Simulation summary

Crystal	System	Functional	Remark	Activation energy of the vacancy hop relative to Zr's own (barrier difference less binding) [eV]
Au_Zr substitutional defect in amorphous ZrB<sub>2</sub>	site-averaged	r²SCAN	not checked against measurements; a learned potential made the glass; some hops end in hardly any well; some hops differ from the host atom's; only 2 sites gave a value; sites were chosen for an easy hop of the host's atom	-0.81